{"formula": "Cs2CdGeCl6", "sg": "Fm-3m", "xc": "DFT (PBEsol)", "calculated band gap [eV]": 1.62}
{"formula": "Cs2KMoBr3F3", "sg": "Fmm2", "xc": "DFT (PBEsol)", "remark": "doubtful: two programs disagree under PBEsol", "largest spin moment on one atom [μB]": 1.797}
{"formula": "FrCoF6", "sg": "R-3", "xc": "hybrid DFT (HSE06)", "calculated band gap [eV]": 2.93}
{"formula": "ordered Sc0.5In0.5N", "sg": "Pmmn", "xc": "PET-OMAD-S (machine-learned potential)", "remark": "without LO-TO splitting", "highest zone-center phonon [cm⁻¹]": 564}
{"formula": "MoPd4", "sg": "I4/m", "case": "+3% biaxial strain in the (001) plane", "xc": "LDA (VWN)", "density of states within about 0.2 eV of the Fermi level [states/eV per atom]": 0.805}
{"formula": "CuMg2As2O8", "sg": "P-1", "xc": "hybrid DFT (HSE06)", "magnetic moment [μB per atom]": 0.08}
{"formula": "WRuIr2", "sg": "I4/mmm", "xc": "SOGGA", "formation energy [eV per atom]": -0.23}
{"formula": "Al2Se2Te", "sg": "I41md", "xc": "DFT (r2SCAN)", "formation energy [eV per atom]": -0.88}
{"formula": "KBe2BO3F2", "sg": "R32", "xc": "PET-OMAD-S (machine-learned potential)", "mean lattice thermal conductivity at 300 K [W/(m K)]": 2.708, "lattice thermal conductivity across the c axis at 300 K [W/(m K)]": 3.730, "lattice thermal conductivity along the c axis at 300 K [W/(m K)]": 0.664, "mean lattice thermal conductivity at 300 K with a single isotope of each element [W/(m K)]": 2.727, "experiment": "thermal conductivity 2.5 W/(m K) (single crystal)"}
{"formula": "Si2S3O", "sg": "C2", "case": "+3% biaxial strain in the (010) plane, other dimensions held", "xc": "hybrid DFT (HSE06)", "lowest optical phonon at the zone centre (negative if imaginary) [cm⁻¹]": 92.54}
{"formula": "BaCaZnCd", "sg": "F-43m", "case": "on the lattice of BaCaZnIn", "xc": "vdW-DF-cx", "density of states within about 0.2 eV of the Fermi level [states/eV per atom]": 0.788, "mean Fermi velocity [10⁵ m/s]": 4.031}
{"formula": "Ti4FeNi", "sg": "P4/mmm", "xc": "hybrid DFT (HSE06)", "calculated band gap [eV]": 0.00}